DFT results

Within DFT (PBEsol), Si diffusion along the coincidence interface of Ir(111) with Ti-terminated TiN(111) (matched at 16:13 surface cells, rotated by 13.9°, TiN strained by 0.8% and 0.8%) (remark: the same calculation in r2SCAN missed its lab check; an idealized interface; metastable, as the host can rebuild around the defect) is found to have a migration barrier of the pair of substitutional Si and a vacancy on Ir sites (along [-101]) of 2.13 eV and a migration barrier of the pair of substitutional Si and a vacancy on Ir sites (along [1-21]) of 2.13 eV.